Compound	Functional	Remark	Valence offset (film less substrate) [eV]	Conduction offset (film less substrate) [eV]
Ia-3 Sc2O3(110) on R-3c GaF3(10-14)	r2SCAN+rVV10 with HSE06 band edges	-	2.67	0.59
Pca21 HfO2(110) on P3121 Te(10-10)	r2SCAN+rVV10 with HSE06 band edges	-	-2.75	2.88
Sb₂S₃(100)/Ge(110)	r2SCAN+rVV10 with HSE06 band edges	-	-1.53	-0.41
LiB₃O₅(100)/La₂Hf₂O₇(110)	r2SCAN+rVV10 with HSE06 band edges	-	-1.43	1.09
B(011̄2)/CaO(100)	r2SCAN+rVV10 with HSE06 band edges	-	3.53	0.28
NdN(100)/ZnCr₂O₄(100)	r2SCAN+rVV10 with HSE06 band edges	4f levels left out	1.98	-1.78
MoO₃(100)/RuGa₂(001)	r2SCAN+rVV10 with HSE06 band edges	-	-3.68	-1.06
AlGaAs₂(100) [zincblende (110)]/CuBr(110)	r2SCAN+rVV10 with dielectric-dependent hybrid r2SCAN band edges	not checked against measurements	0.90	0.08